Computed values

amorphous sp²-BN, reaction B-N + H2S → B-SH + H-N of one molecule with one B-N bond, for one 1.42 Å B–N linkage taken as typical, its attacked B starting with 3 bonds to N and its outgoing N with 3 to B at 102° and 115° to the linkage, once the molecule has reacted by r2SCAN+rVV10 (remark: the glass is a bond-switching model; the attacked bond doesn't fully break) → distance of the departing nitrogen atom from the attacked boron atom 1.56 Å, d(B–S) between the attacked atom and the S from the molecule 2.00 Å, S(molecule)–H(transferred) distance 2.61 Å, internuclear distance r from the migrating H to the leaving-group N 1.03 Å